DFT results

Compound  Case  Functional  Remark  Result
low-density a-InGaZnO4 (ρ = 5.53 g/cm³)  O atom (bonded to 1 Ga and 2 Zn at 1.82 to 1.92 Å), sample 6, generated by quenching, no defect introduced  r²SCAN with semicore states  such values missed their lab check; a learned potential made the glass  ¹⁷O quadrupole coupling constant (C_Q) -4.43 MHz
(101) face of alpha-cristobalite SiO2 carrying 4.9 hydroxyls per square nanometre as single silanols  Zr atom (in C4H13N2Zr; bonded to H and 2 N, and to 2 O of the surface) of the adsorbed product of the step O-Zr(NMe2)3* → O-ZrH(NMe2)2* + MeN=CH2 (earlier: Zr(NMe2)4 binds at O-H and loses NMe2 as HNMe2), adsorbed at a surface density of 0.61 × 10¹⁴ per cm²  PBEsol ΔSCF on r²SCAN+rVV10 geometries  its lab check passed, but had no case like this; its calibration, in a metal, may not carry over; the product may have lower forms; less sure for a transition metal in a compound  Zr 3d5/2 XPS binding energy referred to the vacuum level of the surface before adsorption and calibrated to a single measured peak 185.84 eV